Calculated properties

1. HfO2 (Pca21), In on Hf's site, charge +1, spin 1, about C1 symmetry, nucleus: O with 3 Hf at 2.06 to 2.15 Å, 2.73 Å from the atom with the most spin: r2SCAN on HSE06 geometries (remark: a lower, rearranged state exists; the electron may be partly the host's own; in a test radical the isotropic part was over 25% off the all-electron value) isotropic ¹⁷O hyperfine coupling a -4.75 MHz, axial ¹⁷O hyperfine coupling b (A∥ = a + 2b) -5.32 MHz
2. alpha-cristobalite SiO2 (101) surface carrying 4.9 × 10¹⁴ NH2/cm², band of the antisymmetric N-H stretch of NH2 bonded to Si (2 modes per cell) at the reacting site after the step N-H* + HfCl4 → N-HfCl3* + HCl, cell covering 1.6 square nanometres: rev-vdW-DF2 (remark: not checked against measurements; one of several forms of this termination; the product may have lower forms) infrared intensity (per cell, field normal to the surface) 4.6 km/mol